Calculated properties

- Pd$_2$InF$_8$ (space group C2/m), neutral H interstitial, 33-atom cell: r²SCAN+SOC (remark: doubtful: the average over energy may be far from the value at the Fermi level itself, and can even change the other way) mean density of states in a window of roughly ±0.4 eV centred on E$_F$ 0.216 states/eV per atom
- Y$_2$HfN$_3$ (space group I4/mmm): GGA-PBEsol mean density of states in a window of roughly ±0.4 eV centred on E$_F$ 0.178 states/eV per atom
- HfVS4 (space group P-3m1), neutral V-on-Hf antisite, 36-atom cell: HSE06+D3(BJ) mean density of states in a window of roughly ±0.4 eV centred on E$_F$ 0.060 states/eV per atom, spin polarization ratio near the Fermi energy 72.32 %, total spin magnetic moment of the cell 7 μ_B, largest on-site spin moment 1.196 μ_B
- La2Pd3CuAl4 (space group P-4m2): HSE06 mean density of states in a window of roughly ±0.4 eV centred on E$_F$ 0.596 states/eV per atom
- ScPdCuSn (space group F$\bar{4}$3m), neutral Pd-on-Cu antisite, 32-atom cell: r²SCAN+D3(BJ) mean density of states in a window of roughly ±0.4 eV centred on E$_F$ 0.358 states/eV per atom
- Ag$_2$CuSn (space group Pmmn), In replacing Sn, 25% In: SCAN mean density of states in a window of roughly ±0.4 eV centred on E$_F$ 0.272 states/eV per atom
- MgGa (space group P-1), Sn substituting for Ga, 1 in 16: GGA-PBEsol mean density of states in a window of roughly ±0.4 eV centred on E$_F$ 0.310 states/eV per atom
- Sc7Ge2Te2 (space group Imm2), neutral Te vacancy (7-fold site), 33-atom cell: r²SCAN+SOC mean density of states in a window of roughly ±0.4 eV centred on E$_F$ 0.920 states/eV per atom